{"compound": "Cu₂RhSc", "space_group": "#139", "method": "LDA", "DOS within ~0.2 eV of E_F [states/eV per atom]": 0.285, "average v_F [10⁵ m/s]": 4.723, "shear modulus (VRH average) [GPa]": 73.60, "Hill-averaged Young's modulus [GPa]": 193.6, "C11 [GPa]": 236.8, "C12 [GPa]": 166.7}